Computed values

- Ge2 La3 Pt4 in C2/m, #12, neutral La-site vacancy (site 1 of 2), 27-atom supercell: GGA-PBEsol (remark: doubtful: the cell's symmetry or starting geometry may have kept it from a lower structure) electronic DOS in a window of about ±0.4 eV centered on the Fermi energy 0.664 states/eV per atom